With r²SCAN+U and HSE06, we obtain for CrAl3Ca4SiBO14 (space group #1) (remark: signs depend on the cell's orientation) a piezoelectric charge constant (d31) of -2.1 pC/N, a piezoelectric charge constant (d32) of 2.8 pC/N, a piezoelectric charge constant (d33) of -2.0 pC/N, a piezoelectric charge constant (d34) of 1.5 pC/N, a piezoelectric charge constant (d35) of -6.2 pC/N and a piezoelectric charge constant (d36) of 8.0 pC/N. Calculations on NiCoV4O12 (space group P1) with r²SCAN+U and HSE06 (remark: signs depend on the cell's orientation) yield a piezoelectric charge constant (d11) of 0.3 pC/N, a piezoelectric charge constant (d12) of 0.1 pC/N, a piezoelectric charge constant (d13) of -0.1 pC/N, a piezoelectric charge constant (d14) of 0.1 pC/N, a piezoelectric charge constant (d15) of 1.0 pC/N and a piezoelectric charge constant (d16) of -0.5 pC/N. With r²SCAN+rVV10 and r²SCAN, we obtain for molybdenum sulfoselenide (space group #187) (remark: signs depend on the cell's orientation) a piezoelectric charge constant (d22) of 0.0 pC/N. Calculations on α-zinc diphosphide with DFT-r2SCAN (remark: signs depend on the cell's orientation) yield a piezoelectric charge constant (d14) of 0.2 pC/N. With DFT-r2SCAN, we obtain for ferroelectric caesium dihydrogen phosphate (remark: signs depend on the cell's orientation) a piezoelectric charge constant (d34) of -7.0 pC/N and a piezoelectric charge constant (d36) of -2.1 pC/N. With r²SCAN+U and HSE06, we obtain for Sr2FeScO5 (space group Cmc21) (remark: signs depend on the cell's orientation) a piezoelectric charge constant (d15) of 7.5 pC/N, a piezoelectric charge constant (d24) of -4.7 pC/N, a piezoelectric charge constant (d31) of 1.5 pC/N, a piezoelectric charge constant (d32) of -6.5 pC/N and a piezoelectric charge constant (d33) of 5.5 pC/N. Calculations on VP2S6 (space group P1) with r²SCAN+rVV10 and HSE06 (remark: signs depend on the cell's orientation) yield a piezoelectric charge constant (d11) of -0.1 pC/N, a piezoelectric charge constant (d12) of -0.5 pC/N, a piezoelectric charge constant (d13) of -1.8 pC/N, a piezoelectric charge constant (d14) of 0.2 pC/N, a piezoelectric charge constant (d15) of 9.1 pC/N and a piezoelectric charge constant (d16) of -8.3 pC/N. With r²SCAN+rVV10 and r²SCAN, we obtain for KF·2H2O (space group Pmc21) (remark: signs depend on the cell's orientation) a piezoelectric charge constant (d15) of -12.7 pC/N, a piezoelectric charge constant (d24) of -6.5 pC/N, a piezoelectric charge constant (d31) of 0.8 pC/N, a piezoelectric charge constant (d32) of -9.4 pC/N and a piezoelectric charge constant (d33) of 9.7 pC/N. Calculations on Al10Si2O19 (space group #6) with DFT-r2SCAN (remark: signs depend on the cell's orientation) yield a piezoelectric charge constant (d11) of 1.1 pC/N, a piezoelectric charge constant (d12) of 0.4 pC/N, a piezoelectric charge constant (d13) of -1.5 pC/N, a piezoelectric charge constant (d15) of 0.1 pC/N, a piezoelectric charge constant (d24) of -1.8 pC/N and a piezoelectric charge constant (d26) of 1.1 pC/N. Calculations on tantalum oxide phosphate (space group #9) with DFT-r2SCAN (remark: signs depend on the cell's orientation) yield a piezoelectric charge constant (d31) of 5.6 pC/N, a piezoelectric charge constant (d32) of -25.4 pC/N, a piezoelectric charge constant (d33) of 33.3 pC/N and a piezoelectric charge constant (d35) of 52.9 pC/N. With DFT-r2SCAN, we obtain for bismuth zinc oxyborate (space group #32) (remark: signs depend on the cell's orientation) a piezoelectric charge constant (d15) of -0.4 pC/N, a piezoelectric charge constant (d24) of 6.3 pC/N, a piezoelectric charge constant (d31) of -1.9 pC/N, a piezoelectric charge constant (d32) of 5.4 pC/N and a piezoelectric charge constant (d33) of 0.4 pC/N. Calculations on CaGeS3O12 (space group #161) with DFT-r2SCAN (remark: signs depend on the cell's orientation) yield a piezoelectric charge constant (d15) of -0.6 pC/N, a piezoelectric charge constant (d22) of 0.9 pC/N, a piezoelectric charge constant (d31) of -0.5 pC/N and a piezoelectric charge constant (d33) of 3.5 pC/N. Calculations on Pb2Se5 (space group #1) with r²SCAN+rVV10 and r²SCAN (remark: signs depend on the cell's orientation) yield a piezoelectric charge constant (d11) of 33.5 pC/N, a piezoelectric charge constant (d12) of -3.0 pC/N, a piezoelectric charge constant (d13) of 8.7 pC/N, a piezoelectric charge constant (d14) of -0.5 pC/N, a piezoelectric charge constant (d15) of 7.1 pC/N and a piezoelectric charge constant (d16) of -38.3 pC/N. Calculations on V4O7F5 (space group P1) with r²SCAN+U and HSE06 (remark: signs depend on the cell's orientation) yield a piezoelectric charge constant (d31) of -16.4 pC/N, a piezoelectric charge constant (d32) of 0.4 pC/N, a piezoelectric charge constant (d33) of -16.5 pC/N, a piezoelectric charge constant (d34) of 1.9 pC/N, a piezoelectric charge constant (d35) of 8.5 pC/N and a piezoelectric charge constant (d36) of -1.6 pC/N. Calculations on Zr3O3N2 (space group #8) with DFT-r2SCAN (remark: signs depend on the cell's orientation) yield a piezoelectric charge constant (d11) of 0.1 pC/N, a piezoelectric charge constant (d12) of 1.2 pC/N, a piezoelectric charge constant (d13) of -0.3 pC/N, a piezoelectric charge constant (d15) of -0.2 pC/N, a piezoelectric charge constant (d24) of 0.8 pC/N and a piezoelectric charge constant (d26) of 4.3 pC/N. With DFT-r2SCAN, we obtain for SnZn2SiN4 (space group #82) (remark: signs depend on the cell's orientation) a piezoelectric charge constant (d14) of -4.4 pC/N, a piezoelectric charge constant (d15) of -0.8 pC/N, a piezoelectric charge constant (d31) of -1.0 pC/N and a piezoelectric charge constant (d36) of -3.2 pC/N.